Computed values

a-In–Ga–Zn–O with cation ratio In:Ga:Zn = 4:1:1, O atom (bonded to 2 In and 1 Ga; to 3 In and 1 Ga without the defect; 3.28 Å from the defect) at interstitial H (charge -1; as H on metal; nearest metals In at 1.8 Å, In at 2.1 Å, Zn at 3.0 Å, In at 3.1 Å and In at 3.4 Å) | DFT-r2SCAN (remark: such values missed their lab check; a learned potential made the glass; usually not the lowest form at this charge) | electric quadrupole coupling constant C_Q of the O-17 nucleus 3.79 MHz | EFG asymmetry parameter η 0.56
tetragonal tin monoxide, N on the O site adjacent to In on the Sn site, charge -1, Cs symmetry, local vibrational mode: the 2nd highest of 2, mainly a stretch of Sn-N | DFT-r2SCAN (remark: may lie within the host's longitudinal optical band) | mode kinetic energy fraction on the defect N 0.67 | tilt of the defect N atom's oscillation direction away from the c-axis 67 degrees
amorphous indium-gallium oxide (1:5 In:Ga), Ga atom (bonded to 4 O; 3.23 Å from the defect) at interstitial H (charge -1; as a hydroxyl; nearest metals Ga at 2.3 Å, Ga at 2.7 Å, Ga at 2.7 Å, Ga at 2.7 Å and In at 2.8 Å) | DFT-r2SCAN (remark: such values missed their lab check; a learned potential made the glass; metals trap two of the electrons, and in HSE06 such forms are almost never as stable as charge +1; includes a lasting rearrangement of the glass) | ⁷¹Ga quadrupolar coupling constant C_Q 14.2 MHz | EFG asymmetry parameter η 0.44
NH3* on Mo(110) at an EtCp precoverage of 2.3 nm⁻², A = 1.75 nm² | RPBE//rev-vdW-DF2 (remark: the same calculation in rev-vdW-DF2 missed its lab check on clean surfaces; the clean surface's cell may differ in width) | shift in adsorption energy vs. the clean surface (positive if weaker) 0.87 eV
gallium nitride, W in an interstitial position, charge +2, spin 1, about Cs symmetry, nucleus: Ga with 4 N at 1.90 to 2.00 Å, 2.84 Å from the atom with the most spin, mean of 2 alike | PBEsol on HSE06 geometries (remark: the isotropic part lacks core polarization) | ⁶⁹Ga isotropic hyperfine coupling 45.9 MHz | axial hyperfine coupling constant b of ⁶⁹Ga (with A∥ = a + 2b) 2.14 MHz
pristine Pt(111), surface Pt atom (bonded to 9 Pt, and to O of the adsorbate; level with the adsorbate-free surface's top heavy atom) beside intact adsorbed hexafluoroacetylacetone (enol), surface concentration Γ = 0.94 nm⁻² | PBEsol ΔSCF on r2SCAN+rVV10 geometries (remark: its lab check passed, but had no case like this) | binding energy of the Pt 4f7/2 photoemission line (zero at the Fermi level, calibrated using one measured line) 71.23 eV | ΔBE(Pt 4f7/2) vs. the substrate peak 0.17 eV
a-In–Ga–Zn–O with cation ratio In:Ga:Zn = 1:2:1, O atom (bonded to 2 In and 2 Ga at 2.01 to 2.34 Å), no defects, quench #7 | HSE06 on r2SCAN geometries (remark: such values missed their lab check; a learned potential made the glass; the sign means little, as η is near 1) | electric quadrupole coupling constant C_Q of the O-17 nucleus -1.83 MHz
a bilayer of BiTeBr (Te-Bi-Br from the bottom) in AbC BcA stacking, sites lettered from the bottom, anions in capitals | HSE06 on r2SCAN+rVV10 geometries (remark: not checked against measurements) | VBM relative to the vacuum level above (at 0.24 of the way from Γ to K) -7.008 eV | contribution of layer 1 from the bottom to the valence band maximum 4 % | contribution of layer 2 from the bottom to the valence band maximum 96 % | conduction band minimum at Γ relative to the top vacuum level -5.550 eV | fraction of the CBM probability density in layer 1 from the bottom 94 % | fraction of the CBM probability density in layer 2 from the bottom 6 %
substitutional defect Pt_S in an unsupported 1T-HfS2 sheet one monolayer thick | rev-vdW-DF2 (remark: a lower bound, as the guest's own compounds aren't counted; not checked against measurements) | formation energy in charge state 0, Hf-rich conditions, with Pt in equilibrium with fcc Pt -0.16 eV | formation energy in charge state 0, S-rich conditions, with Pt in equilibrium with fcc Pt 2.20 eV
SiH3(NiPr2) on W(110) precovered with 0.5 ML O in threefold hollow sites, (2×1) cell, molecular adsorption, coverage 0.88 nm⁻² | r2SCAN+rVV10 (remark: at best metastable, as a reacted form is lower in r2SCAN+rVV10) | net Bader charge of the adsorbate 0.14 e | change in work function on adsorption (ΔΦ) -1.03 eV
HZO [Pc, #7], W on the Hf site adjacent to Si on the Hf site, atomically ordered alloy, global-minimum geometry for each charge state q | DFT-HSE06 (remark: not checked against measurements) | min eig(Pij), elastic dipole tensor, q = +2, EF − E_VBM = 0 (positive for expansion) -20.0 eV | P2 (principal elastic dipole components ordered P1 ≤ P2 ≤ P3, positive = expansive), q = +2, EF = E_VBM -7.4 eV | largest principal value of the elastic dipole tensor in charge state +2 with the Fermi level at the VBM (positive for lattice expansion) 7.5 eV
germanium, substitutional S impurity adjacent to a substitutional C impurity, at the measured lattice, charge 0, C3v symmetry, local vibrational mode: the highest of 2, 2-fold degenerate | DFT-r2SCAN | mode kinetic energy fraction on the defect C 0.93 | fraction of the mode's kinetic energy on a Ge atom 1.95 Å from the defect's C atom (largest fraction among 3 such atoms) 0.02 | kinetic energy fraction of the mode localized on the 2nd largest contributor of the 3 Ge neighbors at 1.95 Å from the defect C 0.02 | kinetic energy fraction of the mode localised on the 3rd largest contributor of the 3 Ge neighbours at 1.95 Å from the defect C 0.02